underdense amorphous InGaZnO4 of density 4.75 g/cm³, O atom (neighbours Ga at 1.81 Å (which has 4 O), Zn at 1.90 Å (4 O), Zn at 1.92 Å (4 O)), defect-free, melt-quenched sample 5, broadened by 1 eV, energy scale aligned to the experimental peak of ZnO / LAK with a full core hole on r²SCAN geometries (remark: not checked against measurements; a learned potential made the glass) / O K-edge XAS peak cross-section (1st of 2 peaks): 1.41 Mb / O K-edge XAS peak cross-section (peak 2 of 2): 0.47 Mb
amorphous form of Ga2O3, O atom (neighbours Ga at 1.88 Å (which has 4 O), Ga at 1.91 Å (3 O), Ga at 1.95 Å (4 O); 2.7 Å from the defect) at an O vacancy holding one H (charge 0; as H on metal; the missing O was bonded to 3 Ga; nearest metals Ga at 1.9 Å, Ga at 2.1 Å, Ga at 2.1 Å, Ga at 3.1 Å and Ga at 3.6 Å) / HSE06 on r²SCAN geometries (remark: a learned potential made the glass; this form is never the stable one in HSE06) / atomic s spin population ρs in the PAW sphere: 0.015 electrons / p spin population ρp inside the atom's PAW sphere: 0.038 electrons
elementary step CH3CCH* → CH2CCH* + H* on the Al/Cu-terminated η2-CuAl(001) surface, with cell axes ordered b < c < a / r²SCAN+rVV10//rev-vdW-DF2 (remark: the same calculation in rev-vdW-DF2 missed its lab check; the barrier may be too low, as DFT didn't follow the whole path) / forward activation barrier from the adsorbed reactant: 1.32 eV / ETS relative to the gas-phase reactant: -0.61 eV
O2 adsorbed on As-S dimer-terminated GaAs(100)-(2×2), intact molecule, surface coverage 0.78 nm^-2 / ωB97M-V//r²SCAN+rVV10 (remark: not checked against measurements; at best metastable, as a reacted form is lower in r2SCAN+rVV10; a bond of the surface opens) / electronic adsorption energy ΔE_ads, exothermic negative: -1.24 eV